Relaxed structures from a DFT study of Fe on Si's site at the C core of the basal 30° Shockley partial in SiC (P63mc)

They can include metastable forms and reference structures, such as a clean host or a free molecule. Learned potentials proposed many of the starting structures, and made any amorphous part.

The defect in the dipole's cell (C448FeSi447, net moment 4 μB), relaxed in r2SCAN:
896
Lattice="19.1785 -20.1684 -0.681 18.2296 20.1684 0.7312 0 0 12.3107" pbc="T T T"
Si 20.817 -2.199 0.13
C 15.393 -0.328 0.079
C 17.27 -17.957 0.195
Si 20.837 -17.334 0.202
C 20.896 -5.353 0.24
Si 19.104 -4.729 0.225
C 19.051 -2.833 0.154
C 24.431 -2.8 0.184
Si 15.489 -2.217 0.184
Si 26.208 -2.137 0.197
C 15.553 -15.434 0.287
C 20.889 -15.443 0.254
Si 19.115 -14.81 0.263
C 19.142 -12.914 0.292
C 24.504 -12.928 0.32
Si 15.585 -12.288 0.324
Si 20.927 -12.291 0.294
C 15.593 -10.403 0.323
C 20.933 -10.399 0.304
Si 17.369 -9.772 0.301
Si 22.714 -9.763 0.326
C 17.361 -7.879 0.282
C 22.706 -7.861 0.319
Si 15.582 -7.26 0.295
Si 20.918 -7.244 0.283
C 15.56 -5.374 0.265
Si 13.78 -4.753 0.302
Si 24.473 -4.696 0.278
C 13.738 -2.859 0.262
Si 10.227 -2.309 0.305
C 13.806 -12.904 0.363
C 10.257 -10.391 0.424
C 26.288 -10.403 0.389
Si 12.037 -9.775 0.372
C 12.033 -7.892 0.351
Si 10.252 -7.287 0.411
Si 26.284 -7.211 0.394
C 10.247 -5.414 0.411
C 26.28 -5.299 0.36
Si 28.071 -9.767 0.455
C 28.066 -7.855 0.48
Si 8.476 -4.79 0.492
Si 29.895 -4.698 0.545
C 8.475 -2.909 0.529
C 31.673 -5.35 0.599
C 29.939 -2.801 0.605
Fe 8.694 0.237 0.601
C 3.216 -2.848 0.668
Si 4.994 -2.228 0.651
Si 31.753 -2.191 0.692
C 5.071 -0.334 0.759
C 31.88 -0.297 0.839
Si 3.323 0.309 0.783
Si 35.42 0.321 0.841
Si 30.142 0.344 0.911
C 3.428 2.2 0.883
C 30.203 2.242 1.026
Si 7.069 2.775 0.972
Si 33.74 2.845 0.963
C 7.096 4.683 1.011
Si 5.308 5.335 0.974
Si 7.113 7.861 1.047
C 8.894 2.179 1.071
Si 28.48 2.971 1.142
Si 10.7 5.301 1.135
Si 32.018 5.374 1.069
C 10.692 7.216 1.131
C 28.491 4.827 1.162
Si 26.711 5.42 1.239
C 26.709 7.297 1.23
Si 12.474 7.855 1.211
Si 28.488 7.904 1.17
C 12.465 9.756 1.22
Si 24.926 10.397 1.225
C 24.928 12.278 1.219
C 24.998 2.252 1.315
C 12.5 4.688 1.264
C 23.183 4.752 1.321
Si 16.078 5.351 1.329
Si 21.405 5.372 1.342
C 16.053 7.247 1.286
C 21.384 7.264 1.309
Si 17.828 7.876 1.305
Si 23.154 7.895 1.283
C 17.818 9.765 1.293
C 23.149 9.775 1.264
Si 14.249 10.391 1.264
Si 19.597 10.398 1.292
C 14.253 12.292 1.284
C 19.603 12.291 1.299
Si 12.472 12.924 1.251
Si 17.827 12.915 1.309
Si 23.156 12.904 1.268
C 17.852 14.804 1.341
C 23.17 14.785 1.3
Si 16.08 15.438 1.34
Si 21.407 15.428 1.337
Si 25.073 0.352 1.436
C 14.342 2.192 1.421
C 19.707 2.216 1.426
Si 12.528 2.792 1.359
Si 17.919 2.837 1.425
Si 23.224 2.864 1.371
C 17.866 4.726 1.358
C 16.131 17.334 1.402
Si 17.921 17.963 1.42
C 23.342 -0.298 1.525
Si 19.806 0.321 1.532
C 18.001 19.859 1.499
C 18.058 -0.321 1.57
Si 14.444 0.302 1.588
C 19.931 -17.959 1.726
Si 18.167 -17.329 1.743
C 16.391 -2.845 1.723
C 21.729 -2.823 1.692
Si 18.149 -2.21 1.68
Si 23.5 -2.182 1.688
C 12.642 -0.345 1.67
C 18.216 -15.439 1.796
Si 16.447 -14.805 1.825
Si 21.793 -14.814 1.803
C 21.819 -12.915 1.832
Si 18.253 -12.29 1.835
C 18.26 -10.401 1.839
Si 20.039 -9.768 1.839
C 14.693 -7.879 1.843
C 20.03 -7.872 1.824
Si 18.247 -7.252 1.814
C 18.224 -5.364 1.776
C 23.581 -5.335 1.819
Si 16.44 -4.738 1.786
Si 21.781 -4.718 1.774
C 27.206 -2.721 1.816
Si 12.819 -2.228 1.79
C 16.472 -12.913 1.854
Si 12.924 -12.275 1.912
Si 23.607 -12.294 1.855
C 12.928 -10.397 1.903
C 23.61 -10.396 1.872
Si 14.702 -9.77 1.864
Si 25.394 -9.76 1.918
C 25.387 -7.848 1.923
Si 12.911 -7.264 1.877
Si 23.597 -7.23 1.862
C 12.89 -5.375 1.857
Si 11.109 -4.752 1.931
Si 27.19 -4.654 1.905
C 11.055 -2.817 1.925
Si 9.364 -9.775 1.971
C 9.361 -7.899 1.956
Si 7.587 -7.278 2.018
Si 28.965 -7.223 2.037
C 7.594 -5.403 2.04
C 28.975 -5.317 2.053
Si 5.834 -4.753 2.103
Si 7.647 -2.241 2.111
Si 29.051 -2.159 2.145
Si 32.581 -4.722 2.162
C 5.867 -2.86 2.164
C 32.631 -2.825 2.23
Si 2.345 -2.21 2.219
Si 34.431 -2.201 2.269
C 7.747 -0.358 2.257
C 2.416 -0.315 2.3
Si 0.665 0.318 2.321
Si 5.996 0.29 2.306
Si 27.635 0.55 2.348
C 34.52 -0.306 2.368
Si 32.762 0.33 2.404
Si 4.342 2.823 2.442
C 29.274 -0.293 2.456
C 6.119 2.178 2.466
C 32.846 2.22 2.498
C 4.394 4.715 2.496
Si 31.093 2.861 2.567
C 31.126 4.75 2.614
Si 8.006 5.315 2.574
C 8.009 7.226 2.593
C 27.62 2.368 2.705
Si 9.795 2.761 2.655
C 9.802 4.672 2.654
Si 29.371 5.418 2.693
C 29.377 7.295 2.702
Si 9.794 7.853 2.661
C 9.788 9.758 2.685
Si 11.57 10.395 2.749
Si 25.852 2.917 2.824
C 25.828 4.791 2.797
Si 13.397 5.333 2.805
Si 24.055 5.396 2.844
C 13.376 7.234 2.765
C 24.044 7.281 2.82
Si 15.155 7.868 2.813
Si 20.494 7.883 2.846
Si 25.818 7.902 2.775
C 15.145 9.76 2.809
C 20.486 9.769 2.829
C 25.815 9.776 2.756
Si 16.926 10.395 2.83
Si 22.262 10.4 2.808
C 11.569 12.302 2.775
C 16.932 12.291 2.843
C 22.266 12.288 2.81
Si 15.152 12.916 2.832
Si 20.494 12.913 2.839
C 11.615 2.148 2.904
C 22.357 2.229 2.929
Si 15.241 2.826 2.949
C 15.193 4.715 2.869
C 20.528 4.736 2.893
Si 18.746 5.361 2.89
C 18.721 7.255 2.851
C 15.178 14.808 2.864
C 20.514 14.8 2.871
Si 18.747 15.435 2.889
C 18.792 17.329 2.948
C 26.054 -0.247 2.989
Si 22.446 0.335 3.044
C 17.039 2.206 2.973
Si 20.577 2.847 2.951
C 15.397 -0.333 3.12
C 20.699 -0.312 3.09
Si 17.147 0.311 3.082
C 19.049 -2.834 3.233
Si 15.487 -2.221 3.247
Si 20.814 -2.199 3.21
C 17.27 -17.956 3.272
Si 20.834 -17.331 3.278
C 20.887 -15.441 3.332
Si 19.114 -14.808 3.34
C 15.561 -5.374 3.339
C 20.895 -5.354 3.319
Si 19.104 -4.729 3.304
C 13.736 -2.863 3.316
C 24.448 -2.787 3.26
Si 26.236 -2.118 3.28
Si 11.781 0.265 3.283
C 15.553 -15.434 3.364
C 13.807 -12.903 3.44
C 19.141 -12.913 3.37
C 24.5 -12.922 3.398
Si 15.586 -12.288 3.4
Si 20.926 -12.29 3.372
C 15.593 -10.403 3.398
C 20.932 -10.398 3.382
Si 12.036 -9.774 3.448
Si 17.369 -9.772 3.378
Si 22.714 -9.764 3.404
C 12.032 -7.891 3.427
C 17.361 -7.879 3.358
C 22.705 -7.863 3.397
Si 15.582 -7.26 3.372
Si 20.918 -7.245 3.362
C 26.282 -5.299 3.436
Si 13.78 -4.755 3.374
Si 24.479 -4.69 3.355
C 10.257 -10.39 3.502
C 26.288 -10.402 3.467
Si 28.071 -9.766 3.533
Si 10.251 -7.284 3.478
Si 26.285 -7.211 3.471
C 10.245 -5.412 3.48
C 28.067 -7.854 3.557
Si 8.472 -4.786 3.576
Si 29.893 -4.699 3.628
C 8.468 -2.91 3.635
Si 10.22 -2.307 3.581
C 31.672 -5.35 3.677
C 3.214 -2.846 3.741
C 29.935 -2.803 3.695
Si 4.991 -2.22 3.723
Si 31.748 -2.187 3.777
C 5.056 -0.326 3.814
Si 3.314 0.313 3.848
Si 8.579 0.279 3.846
C 31.86 -0.293 3.935
Si 35.422 0.321 3.919
Si 30.102 0.352 4.007
C 3.423 2.204 3.959
Si 7.036 2.808 4.04
Si 33.74 2.846 4.04
C 10.208 -0.498 4.147
C 8.815 2.151 4.108
C 30.205 2.24 4.11
C 7.083 4.7 4.088
Si 5.3 5.345 4.051
Si 32.019 5.375 4.147
Si 7.112 7.862 4.125
Si 28.475 2.927 4.229
C 28.487 4.803 4.244
Si 10.705 5.312 4.214
C 10.694 7.223 4.212
Si 28.488 7.906 4.248
C 12.507 4.695 4.337
Si 26.713 5.414 4.318
C 26.71 7.294 4.308
Si 12.476 7.858 4.29
C 12.466 9.757 4.298
C 23.15 9.775 4.342
Si 14.25 10.392 4.342
Si 24.926 10.399 4.302
C 24.928 12.28 4.295
Si 12.472 12.924 4.328
Si 23.157 12.907 4.343
C 24.998 2.261 4.389
Si 12.543 2.803 4.43
Si 23.225 2.865 4.445
C 17.865 4.725 4.436
C 23.182 4.753 4.398
Si 16.077 5.35 4.407
Si 21.405 5.373 4.419
C 16.053 7.246 4.364
C 21.384 7.264 4.386
Si 17.828 7.876 4.383
Si 23.154 7.896 4.36
C 17.818 9.765 4.371
Si 19.596 10.398 4.37
C 14.253 12.292 4.362
C 19.602 12.291 4.377
Si 17.827 12.915 4.387
C 17.851 14.804 4.419
C 23.171 14.791 4.372
Si 16.08 15.438 4.418
Si 21.407 15.43 4.413
Si 25.113 0.369 4.497
C 14.361 2.194 4.494
C 19.705 2.215 4.505
Si 17.917 2.835 4.503
C 16.131 17.333 4.48
Si 17.921 17.963 4.498
C 18.04 -0.32 4.648
C 23.363 -0.289 4.585
Si 19.796 0.32 4.61
C 18.001 19.859 4.579
C 12.844 -0.364 4.733
Si 14.535 0.3 4.653
C 19.932 -17.96 4.804
Si 18.167 -17.329 4.821
Si 21.783 -4.717 4.85
C 16.381 -2.842 4.8
C 21.733 -2.82 4.767
Si 18.142 -2.209 4.757
Si 23.505 -2.174 4.76
C 18.216 -15.439 4.874
Si 16.447 -14.805 4.903
Si 21.79 -14.811 4.881
C 16.471 -12.912 4.932
C 21.818 -12.913 4.91
Si 18.252 -12.29 4.913
Si 23.607 -12.293 4.934
C 18.259 -10.401 4.917
Si 14.707 -9.777 4.942
Si 20.039 -9.768 4.917
C 14.705 -7.893 4.92
C 20.029 -7.872 4.902
Si 18.246 -7.252 4.892
Si 23.598 -7.23 4.938
C 12.926 -5.417 4.934
C 18.221 -5.364 4.854
C 23.582 -5.335 4.893
Si 16.435 -4.737 4.864
C 27.197 -2.731 4.898
Si 12.87 -2.258 4.866
Si 12.925 -12.274 4.989
C 12.929 -10.396 4.98
C 23.61 -10.396 4.951
Si 9.365 -9.771 5.048
Si 25.394 -9.759 4.996
C 9.364 -7.891 5.033
C 25.388 -7.847 5
Si 12.929 -7.285 4.954
Si 11.152 -4.835 5.005
Si 27.188 -4.658 4.983
C 11.164 -3.005 5
Si 7.587 -7.278 5.095
Si 28.965 -7.224 5.115
C 7.588 -5.405 5.117
C 28.973 -5.321 5.132
Si 5.827 -4.755 5.181
Si 32.582 -4.723 5.239
C 5.84 -2.869 5.242
Si 7.598 -2.246 5.192
Si 29.022 -2.148 5.224
C 32.636 -2.827 5.306
Si 2.35 -2.209 5.297
Si 34.433 -2.201 5.346
C 7.609 -0.353 5.305
C 2.428 -0.314 5.381
C 34.527 -0.306 5.444
Si 0.67 0.318 5.401
Si 5.922 0.304 5.38
C 29.162 -0.262 5.517
Si 32.774 0.331 5.473
C 6.099 2.19 5.54
Si 4.332 2.833 5.52
C 32.849 2.221 5.575
Si 31.097 2.863 5.641
C 4.388 4.722 5.574
Si 8.005 5.313 5.648
Si 9.801 2.746 5.702
C 9.8 4.658 5.716
C 31.128 4.752 5.691
C 8.01 7.224 5.67
Si 9.794 7.854 5.74
C 27.591 2.372 5.778
Si 29.372 5.42 5.763
C 13.376 7.233 5.845
C 29.378 7.297 5.776
C 9.787 9.759 5.763
C 25.816 9.778 5.833
Si 11.57 10.395 5.827
C 10.242 -0.512 5.891
Si 25.838 2.928 5.899
C 25.822 4.797 5.876
Si 13.397 5.33 5.886
Si 24.052 5.4 5.921
C 18.722 7.255 5.928
C 24.042 7.283 5.897
Si 15.155 7.867 5.891
Si 20.494 7.884 5.923
Si 25.818 7.903 5.852
C 15.144 9.76 5.887
C 20.486 9.77 5.907
Si 16.926 10.394 5.908
Si 22.262 10.401 5.885
C 11.569 12.302 5.853
C 16.931 12.291 5.921
C 22.267 12.29 5.886
Si 15.153 12.915 5.91
Si 20.495 12.914 5.916
C 15.178 14.807 5.942
C 20.516 14.801 5.948
C 25.947 -0.285 6.046
C 11.641 2.158 5.957
C 22.361 2.229 6.006
Si 15.24 2.825 6.029
Si 20.58 2.847 6.028
C 15.192 4.715 5.95
C 20.529 4.735 5.97
Si 18.747 5.361 5.967
Si 18.748 15.436 5.967
C 18.795 17.33 6.027
Si 22.457 0.335 6.112
Si 27.59 0.553 6.142
C 17.038 2.207 6.055
C 15.397 -0.33 6.23
C 20.707 -0.312 6.162
Si 11.869 0.267 6.187
Si 17.147 0.312 6.18
C 19.051 -2.834 6.308
C 24.431 -2.8 6.339
Si 15.491 -2.219 6.338
Si 20.816 -2.2 6.285
C 17.27 -17.957 6.351
Si 20.835 -17.333 6.358
C 15.553 -15.434 6.442
C 20.888 -15.442 6.41
Si 19.114 -14.809 6.418
C 19.142 -12.913 6.448
C 17.362 -7.879 6.437
Si 15.582 -7.261 6.45
Si 20.918 -7.244 6.439
C 15.562 -5.376 6.42
C 20.896 -5.353 6.396
Si 19.104 -4.729 6.38
Si 24.472 -4.696 6.434
C 13.742 -2.863 6.415
Si 26.208 -2.137 6.352
C 13.806 -12.904 6.518
C 24.503 -12.927 6.475
Si 15.585 -12.288 6.48
Si 20.926 -12.29 6.45
C 15.593 -10.404 6.478
C 20.933 -10.398 6.46
C 26.288 -10.403 6.545
Si 12.037 -9.775 6.527
Si 17.37 -9.772 6.457
Si 22.714 -9.763 6.482
C 12.033 -7.893 6.506
C 22.706 -7.861 6.474
C 26.28 -5.299 6.515
Si 13.782 -4.757 6.456
Si 10.248 -2.319 6.475
C 10.257 -10.391 6.578
Si 28.071 -9.767 6.612
C 28.066 -7.854 6.636
Si 10.252 -7.287 6.565
Si 26.284 -7.211 6.55
C 10.248 -5.416 6.564
Si 8.478 -4.787 6.642
Si 29.895 -4.698 6.701
C 8.485 -2.908 6.68
Si 8.666 0.25 6.748
C 31.673 -5.35 6.754
C 3.217 -2.846 6.823
C 29.939 -2.801 6.76
Si 4.995 -2.222 6.807
Si 31.753 -2.191 6.847
C 5.07 -0.329 6.915
Si 3.323 0.312 6.941
C 31.88 -0.297 6.994
Si 35.42 0.321 6.998
C 3.425 2.202 7.039
Si 30.142 0.344 7.067
Si 7.052 2.787 7.107
Si 33.74 2.845 7.119
Si 5.305 5.337 7.128
C 8.851 2.115 7.159
C 30.203 2.242 7.181
C 7.092 4.685 7.162
Si 32.018 5.374 7.225
Si 7.113 7.86 7.203
Si 28.48 2.971 7.297
C 28.491 4.827 7.318
Si 10.7 5.298 7.289
C 10.691 7.213 7.288
Si 28.488 7.904 7.325
C 12.501 4.687 7.418
Si 26.711 5.42 7.395
C 16.054 7.247 7.441
C 26.709 7.297 7.385
Si 12.474 7.855 7.367
Si 23.154 7.895 7.438
C 12.465 9.755 7.375
C 17.818 9.765 7.449
C 23.149 9.775 7.419
Si 14.249 10.391 7.419
Si 19.597 10.398 7.447
Si 24.926 10.397 7.379
C 14.253 12.292 7.439
C 24.928 12.278 7.372
Si 12.472 12.924 7.406
Si 23.157 12.907 7.422
C 24.998 2.252 7.47
Si 12.529 2.789 7.508
Si 23.224 2.864 7.526
C 17.867 4.726 7.514
C 23.183 4.752 7.476
Si 16.079 5.351 7.484
Si 21.405 5.372 7.497
C 21.384 7.264 7.464
Si 17.829 7.876 7.461
C 19.603 12.291 7.455
Si 17.827 12.915 7.465
C 17.851 14.804 7.496
C 23.172 14.79 7.453
Si 16.08 15.438 7.496
Si 21.408 15.43 7.492
Si 25.073 0.352 7.591
C 14.345 2.191 7.575
C 19.708 2.216 7.582
Si 17.92 2.837 7.58
C 16.131 17.334 7.558
Si 17.92 17.964 7.576
C 18.06 -0.321 7.724
C 23.342 -0.298 7.68
Si 14.459 0.299 7.743
Si 19.807 0.32 7.687
C 18.001 19.859 7.658
C 21.729 -2.823 7.847
Si 18.15 -2.21 7.835
Si 23.5 -2.182 7.843
C 12.675 -0.354 7.825
C 19.934 -17.96 7.883
Si 18.169 -17.329 7.899
C 18.225 -5.365 7.932
Si 16.441 -4.739 7.941
Si 21.781 -4.718 7.929
C 16.393 -2.846 7.878
Si 12.832 -2.237 7.944
C 18.217 -15.44 7.952
Si 16.448 -14.806 7.981
Si 21.795 -14.817 7.958
C 16.472 -12.913 8.01
C 21.82 -12.917 7.987
Si 18.253 -12.29 7.991
Si 23.608 -12.296 8.011
C 18.26 -10.402 7.995
C 23.61 -10.398 8.028
Si 14.703 -9.772 8.02
Si 20.039 -9.768 7.995
C 14.695 -7.882 7.998
C 20.03 -7.872 7.98
Si 12.915 -7.268 8.032
Si 18.248 -7.253 7.97
Si 23.597 -7.231 8.018
C 12.896 -5.382 8.012
C 23.581 -5.335 7.975
C 27.206 -2.721 7.972
Si 12.925 -12.276 8.067
C 12.928 -10.398 8.058
Si 9.365 -9.776 8.126
Si 25.394 -9.761 8.074
C 9.362 -7.901 8.11
C 25.387 -7.848 8.078
Si 11.116 -4.766 8.084
Si 27.19 -4.654 8.06
C 11.073 -2.844 8.079
Si 7.588 -7.281 8.171
Si 28.965 -7.223 8.192
C 7.596 -5.407 8.191
C 28.975 -5.317 8.209
Si 5.837 -4.755 8.257
Si 32.581 -4.722 8.317
C 5.875 -2.861 8.317
Si 7.663 -2.264 8.262
Si 29.051 -2.159 8.301
C 7.823 -0.372 8.343
C 32.631 -2.825 8.385
Si 2.347 -2.21 8.374
Si 34.43 -2.201 8.425
Si 6.028 0.284 8.44
C 2.423 -0.315 8.459
C 34.52 -0.306 8.525
Si 0.669 0.318 8.479
Si 27.635 0.55 8.503
C 29.274 -0.293 8.611
Si 32.762 0.329 8.56
C 6.13 2.171 8.614
Si 4.348 2.817 8.595
C 32.845 2.22 8.653
Si 31.093 2.861 8.722
C 4.397 4.711 8.651
Si 8.004 5.306 8.726
C 8.009 7.22 8.748
Si 9.786 2.723 8.789
C 9.794 4.643 8.793
C 31.126 4.75 8.77
Si 29.371 5.418 8.849
Si 9.794 7.85 8.816
C 9.787 9.756 8.84
C 27.62 2.369 8.86
C 13.377 7.233 8.92
C 29.377 7.295 8.857
Si 25.818 7.902 8.93
C 25.815 9.776 8.911
Si 11.569 10.393 8.905
C 11.569 12.301 8.93
C 11.616 2.137 9.049
Si 25.852 2.917 8.979
C 15.193 4.715 9.024
C 20.528 4.735 9.048
C 25.828 4.79 8.952
Si 13.398 5.332 8.958
Si 18.746 5.361 9.045
Si 24.055 5.396 8.999
C 18.722 7.255 9.006
C 24.043 7.281 8.975
Si 15.155 7.867 8.969
Si 20.494 7.883 9.001
C 15.144 9.76 8.964
C 20.486 9.769 8.984
Si 16.926 10.394 8.985
Si 22.262 10.4 8.963
C 16.931 12.291 8.999
C 22.266 12.288 8.963
Si 15.152 12.916 8.988
Si 20.494 12.913 8.994
C 15.177 14.808 9.02
C 20.515 14.8 9.025
Si 18.748 15.435 9.044
C 26.054 -0.247 9.145
C 17.041 2.206 9.128
C 22.357 2.229 9.084
Si 15.243 2.826 9.103
Si 20.578 2.847 9.106
C 18.794 17.329 9.104
C 20.699 -0.312 9.245
Si 17.152 0.311 9.238
Si 22.446 0.335 9.2
C 15.406 -0.333 9.277
C 17.271 -17.957 9.428
Si 20.841 -17.335 9.435
C 19.049 -2.834 9.389
C 24.447 -2.787 9.416
Si 15.492 -2.222 9.404
Si 20.814 -2.199 9.365
Si 26.236 -2.118 9.436
Si 11.811 0.253 9.411
C 15.554 -15.434 9.519
C 20.892 -15.445 9.487
Si 19.116 -14.811 9.496
C 19.143 -12.915 9.525
Si 20.928 -12.292 9.527
C 20.933 -10.4 9.537
Si 17.37 -9.772 9.534
C 17.362 -7.879 9.514
Si 15.583 -7.261 9.527
Si 20.918 -7.245 9.517
C 15.563 -5.376 9.495
C 20.895 -5.354 9.475
Si 13.783 -4.758 9.53
Si 19.104 -4.729 9.46
Si 24.478 -4.69 9.511
C 13.742 -2.866 9.474
C 13.807 -12.904 9.596
C 24.502 -12.927 9.553
Si 15.586 -12.289 9.556
C 15.593 -10.404 9.553
C 26.289 -10.405 9.622
Si 12.038 -9.776 9.604
Si 22.714 -9.765 9.56
C 12.035 -7.895 9.583
C 22.705 -7.863 9.552
Si 10.254 -7.291 9.634
Si 26.285 -7.211 9.626
C 10.251 -5.421 9.636
C 26.282 -5.299 9.591
C 10.257 -10.39 9.657
Si 28.071 -9.768 9.688
C 28.067 -7.855 9.712
Si 8.478 -4.804 9.727
Si 10.236 -2.335 9.712
C 31.672 -5.35 9.832
Si 29.893 -4.7 9.783
C 8.481 -2.937 9.781
C 3.219 -2.846 9.894
C 29.935 -2.803 9.85
Si 5 -2.229 9.876
Si 31.748 -2.187 9.932
C 5.096 -0.333 9.963
Si 8.612 0.244 9.983
Si 3.336 0.309 10.002
C 31.86 -0.293 10.09
Si 35.423 0.321 10.074
C 3.436 2.198 10.116
C 10.248 -0.524 10.235
Si 30.102 0.352 10.162
Si 7.047 2.792 10.195
Si 33.74 2.846 10.196
C 7.088 4.687 10.243
Si 5.305 5.338 10.207
C 8.822 2.122 10.261
C 30.205 2.24 10.265
Si 32.019 5.374 10.302
Si 7.113 7.858 10.281
Si 28.475 2.927 10.384
C 28.487 4.803 10.399
Si 10.701 5.295 10.363
C 10.692 7.212 10.363
Si 12.474 7.853 10.443
Si 28.488 7.906 10.404
C 24.998 2.261 10.544
C 12.506 4.69 10.488
Si 26.713 5.414 10.473
C 16.053 7.246 10.519
C 21.384 7.264 10.542
C 26.71 7.294 10.463
Si 17.828 7.876 10.538
Si 23.154 7.895 10.516
C 12.465 9.754 10.453
C 17.818 9.765 10.526
C 23.15 9.775 10.497
Si 14.249 10.39 10.497
Si 19.596 10.398 10.525
Si 24.926 10.397 10.457
C 14.253 12.291 10.517
C 19.603 12.291 10.532
C 24.929 12.279 10.45
Si 12.472 12.923 10.484
Si 17.827 12.914 10.542
Si 23.157 12.904 10.497
C 23.172 14.786 10.525
C 14.362 2.194 10.647
Si 12.543 2.8 10.577
Si 23.225 2.865 10.601
C 17.865 4.725 10.592
C 23.182 4.753 10.553
Si 16.077 5.349 10.562
Si 21.405 5.372 10.574
C 17.852 14.804 10.574
Si 16.081 15.438 10.574
Si 21.409 15.429 10.567
C 16.132 17.333 10.635
C 23.363 -0.289 10.741
Si 25.113 0.369 10.652
C 19.705 2.215 10.661
Si 17.917 2.836 10.659
Si 17.921 17.963 10.653
C 18.003 19.858 10.735
C 18.041 -0.32 10.806
Si 14.541 0.301 10.808
Si 19.797 0.32 10.767
C 21.733 -2.82 10.922
Si 18.142 -2.209 10.914
Si 23.505 -2.174 10.915
C 12.851 -0.362 10.882
C 19.936 -17.961 10.959
Si 18.169 -17.331 10.976
C 18.217 -15.44 11.029
Si 21.795 -14.816 11.037
Si 18.246 -7.253 11.047
C 18.221 -5.364 11.01
C 23.582 -5.335 11.049
Si 16.435 -4.737 11.02
Si 21.784 -4.717 11.005
C 16.381 -2.842 10.958
Si 12.873 -2.257 11.02
Si 16.448 -14.806 11.058
C 16.471 -12.912 11.088
C 21.82 -12.917 11.065
Si 12.925 -12.275 11.145
Si 18.253 -12.29 11.069
Si 23.609 -12.296 11.09
C 12.929 -10.397 11.137
C 18.26 -10.402 11.073
C 23.611 -10.398 11.106
Si 14.708 -9.777 11.097
Si 20.039 -9.769 11.072
C 14.705 -7.893 11.076
C 20.029 -7.872 11.057
Si 12.93 -7.286 11.11
Si 23.598 -7.231 11.094
C 12.927 -5.418 11.091
Si 27.188 -4.658 11.138
C 27.197 -2.731 11.053
Si 9.366 -9.773 11.205
Si 25.394 -9.76 11.151
C 9.365 -7.893 11.19
C 25.388 -7.847 11.155
Si 11.153 -4.839 11.163
C 11.165 -3.006 11.154
Si 7.587 -7.282 11.252
Si 28.965 -7.225 11.27
C 7.589 -5.41 11.274
C 28.973 -5.321 11.287
Si 5.822 -4.769 11.336
Si 7.596 -2.296 11.33
Si 32.582 -4.723 11.394
C 5.834 -2.889 11.397
Si 29.022 -2.148 11.38
C 7.625 -0.44 11.401
C 32.636 -2.828 11.461
Si 2.353 -2.211 11.451
Si 34.433 -2.201 11.501
C 2.437 -0.316 11.531
C 34.527 -0.306 11.599
Si 0.675 0.316 11.553
Si 5.954 0.288 11.552
Si 32.774 0.331 11.628
C 29.162 -0.262 11.672
C 6.124 2.173 11.703
C 32.849 2.221 11.73
Si 4.347 2.822 11.68
C 4.396 4.713 11.73
Si 31.097 2.863 11.796
C 31.127 4.752 11.847
Si 8.008 5.305 11.804
C 8.01 7.22 11.826
C 10.255 -0.512 11.88
C 27.591 2.372 11.934
Si 9.809 2.725 11.873
C 9.802 4.651 11.87
Si 29.372 5.42 11.918
C 29.378 7.296 11.931
Si 9.794 7.849 11.893
C 9.787 9.756 11.917
C 25.822 4.797 12.032
Si 13.394 5.328 12.04
C 13.375 7.23 11.999
Si 15.154 7.866 12.046
Si 25.818 7.903 12.007
C 15.144 9.759 12.042
C 25.816 9.778 11.988
Si 11.57 10.393 11.982
Si 22.262 10.401 12.041
C 11.569 12.301 12.008
C 22.268 12.289 12.042
C 11.65 2.163 12.11
Si 25.837 2.928 12.054
C 15.191 4.714 12.105
C 20.529 4.735 12.125
Si 18.747 5.361 12.122
Si 24.052 5.4 12.077
C 18.722 7.255 12.084
C 24.042 7.283 12.053
Si 20.494 7.883 12.079
C 20.486 9.769 12.062
Si 16.925 10.394 12.063
C 16.931 12.29 12.076
Si 15.153 12.915 12.065
Si 20.495 12.913 12.071
C 15.178 14.807 12.097
C 20.517 14.8 12.103
Si 18.749 15.435 12.122
C 25.947 -0.285 12.201
C 17.036 2.207 12.211
C 22.36 2.229 12.161
Si 15.238 2.825 12.185
Si 20.579 2.847 12.184
C 18.797 17.33 12.181
C 20.707 -0.311 12.318
Si 11.863 0.283 12.325
Si 17.145 0.312 12.337
Si 22.457 0.335 12.267
Si 27.59 0.554 12.297
